| Formula | Space group | Case | Functional | Formation energy from the elements [eV per atom] | experimental value |
|---|---|---|---|---|---|
| intermetallic TiTaCr | Cmcm, orthorhombic | - | r2SCAN | 0.1 | - |
| intermetallic AuCd | P2$_{1}$3, cubic | - | r2SCAN | -0.2 | AuCd (phase not stated): formation enthalpy -9.28 kcal/mol (298.15 K) |
| niobium ruthenium tungsten telluride (NbRuWTe$_{6}$) | P2$_{1}$, monoclinic | - | r2SCAN+rVV10 | -0.3 | - |
| AgTiO(PO4) | C2/c | no spin | r2SCAN+rVV10 | -2.4 | - |
| gadolinium tantalum oxide (Gd$_{2}$TaO$_{5}$) | C2/m, monoclinic | - | r2SCAN | -3.5 | - |
| barium tin ruthenium oxide (BaSnRuO$_{5}$) | R3m, rhombohedral | - | r2SCAN | -1.9 | - |
| rock-salt YN | Fm-3m, cubic | ISPIN = 1 | r2SCAN | -2.0 | YN (fcc, Fm-3m): formation enthalpy -71.5 kcal/mol (298 K) |
| ZrSi2S6 | C2/c | - | r2SCAN+rVV10 | -1.1 | - |
| Ge2 P4 Si1 | I-42m, tetragonal | - | r2SCAN+rVV10 | 0.0 | - |
| barium tantalum oxide (Ba$_{8}$Ta$_{9}$O$_{27}$) | P4/mmm, tetragonal | - | r2SCAN | -3.2 | - |
| Ba2CuTe3 | Cmcm | no spin | r2SCAN | -1.4 | - |
| As1 Bi1 S3 | Pnma, orthorhombic | - | r2SCAN+rVV10 | -0.3 | - |